Crystal, System, Method, Remark, IR band intensity per simulation cell (sum over both field directions parallel to the surface) [km/mol]
"OH/H-terminated Si(100)-(2×1) (one of each per dimer, all OH on the same side of the dimer row)", "band of the scissor of CH2 bonded to C and N (mixed with the antisymmetric deformation of CH3 bonded to C; antisymmetric deformation of CH3 bonded to N; 2 modes per cell) at the reacting site after the step O-H* + Hf(NEtMe)4 → O-Hf(NEtMe)3* + HNEtMe, 1.2 nm² cell", GGA-PBEsol, "not checked against measurements; the product may have lower forms; rough, from few k-points", 7.1